Calculated properties

Sc₄AlGaN₆ (C2, #5); PET-OMAD-S (machine-learned potential); bulk modulus B: 213 GPa
Sc5Al2N7 (C2/m); SevenNet-l3i5 (machine-learned potential); bulk modulus B: 203 GPa